DFT results

carbon vacancy near the interface of SiO₂ with the two polar faces of 4H-SiC in model 3, 3.8 Å deep in 4H-SiC from interface 1, SiO₂ on the (0001) Si face, 4-fold Si-coordinated site | HISS (remark: one site in one model; the same calculation in HSE06 missed its lab check) | (+2/+1) charge transition level above the VBM of 4H-SiC 1.61 eV | (+1/0) charge transition level above the VBM of 4H-SiC 1.78 eV | (0/-1) charge transition level above the VBM of 4H-SiC 3.11 eV | (-1/-2) charge transition level above the VBM of 4H-SiC 3.15 eV